Computed values

rhombohedral barium metatitanate [R3m], In_Ti defect, 1 in 7 | HSE06 (remark: doubtful) | net spin magnetic moment per cell: 0.999 μ_B
monoclinic BeGeAsP [Pm], neutral Be_Ge defect (site 2 of 2), 32-atom cell | PBEsol | D(E) averaged from about 0.4 eV below to about 0.4 eV above EF: 0.187 states/eV per atom
EuSn3 [P4/mmm], neutral Sn vacancy (site 2 of 2), 32-atom cell | PBEsol | D(E) averaged from about 0.4 eV below to about 0.4 eV above EF: 1.205 states/eV per atom | spin polarization near EF: 7.42 % | net spin magnetic moment per cell: 0.243 μ_B | largest local spin magnetic moment μ_spin: 6.731 μ_B
orthorhombic ditantalum pentoxide (Ta2O5) [Cmmm], (010) facet, 6.6 Å film | PBEsol | CBM depth below vacuum: 3.84 eV [observed: Ta2O5 (phase not stated): electron affinity = 3.3 eV]